When a slab model of the orthorhombic Pca21 HfO2 (100) surface (free-standing, 6 cation layers) (polar axis c, 1×2 cell, bare, doped with 1 Ti for Hf per 51 Å² cell, dopants in the middle layers) is calculated with one-shot HSE06 on r2SCAN+rVV10 orbitals and geometries (remark: not checked against measurements; the doped film is only metastable), the solution energy relative to rutile TiO2 and monoclinic HfO2 is 0.058 eV per Ti.